First-principles data

* tungsten (Im-3m), hop of a single Hf impurity into an adjacent W vacancy, d = 2.74 Å, Δ(x, y, z) = (0.5, 0.5, 0.5) in fractional coordinates: RPBE (remark: not checked against measurements) energy barrier 1.13 eV
* gold (Fm-3m), single Au self-diffusion hop by the vacancy mechanism, d = 2.92 Å, Δ(x, y, z) = (0, 0.5, 0.5) in fractional coordinates: r²SCAN (remark: not checked against measurements) energy barrier 0.52 eV
* tantalum (Im-3m), hop of a single Fe impurity into an adjacent Ta vacancy, d = 2.86 Å, Δ(x, y, z) = (0.5, 0.5, 0.5) in fractional coordinates: GGA-PBEsol (remark: not checked against measurements) energy barrier 0.97 eV
* Ru (P63/mmc), jump of one solute Ir atom into a neighboring Ru vacancy, 2.64 Å jump with fractional vector 0.33, 0.67, 0.5: r²SCAN (remark: not checked against measurements) energy barrier 2.66 eV
* dizirconium silicide (I4/mcm), single Zr self-diffusion hop by the vacancy mechanism, d = 2.96 Å, Δ(x, y, z) = (-0.32, -0.32, 0) in fractional coordinates: RPBE (remark: not checked against measurements; not relaxed in its magnetic state) energy barrier 0.74 eV
* Cu3Al (Pmmn), jump of one host Cu atom into a neighboring Cu vacancy, 2.56 Å jump with fractional vector -0.5, 0, -0.33, from the 4e Cu site to an equivalent one, with the a axis shorter than b: RPBE (remark: not checked against measurements) energy barrier 0.70 eV
* ZrAl (Cmcm), jump of one host Al atom into a neighboring Al vacancy, 2.64 Å jump with fractional vector 0, -0.14, 0.5: GGA-PBEsol (remark: not checked against measurements; not relaxed in its magnetic state) energy barrier 0.95 eV
* dinickel silicide (Pnma), single Ni self-diffusion hop by the vacancy mechanism, diffusion step of 2.54 Å between crystallographically equivalent Ni sites on 4c, each with Si as closest atom at 2.32 Å, displacement -0.5, 0, -0.09 in lattice coordinates: GGA-PBEsol (remark: not checked against measurements) energy barrier 1.33 eV
* aluminum (Fm-3m), hop of a single Nb impurity into an adjacent Al vacancy, d = 2.83 Å, Δ(x, y, z) = (0, 0.5, 0.5) in fractional coordinates: RPBE (remark: not checked against measurements) energy barrier 1.54 eV
* Nb (Im-3m), jump of one solute Mo atom into a neighboring Nb vacancy, 2.86 Å jump with fractional vector 0.5, 0.5, 0.5: RPBE (remark: not checked against measurements) energy barrier 0.87 eV
* molybdenum (Im-3m), hop of a single Rh impurity into an adjacent Mo vacancy, d = 2.73 Å, Δ(x, y, z) = (0.5, 0.5, 0.5) in fractional coordinates: GGA-PBEsol (remark: not checked against measurements) energy barrier 0.87 eV
* rhodium silicide (P213), single Rh self-diffusion hop by the vacancy mechanism, d = 2.89 Å, Δ(x, y, z) = (-0.19, -0.31, 0.5) in fractional coordinates: r²SCAN (remark: not checked against measurements) energy barrier 2.80 eV